Computed values

* Mg5Cd5Y2 [Pmma], 2 + 2 superlattice: GGA-PBEsol electronic DOS in a window of about ±0.4 eV centered on the Fermi energy 0.516 states/eV per atom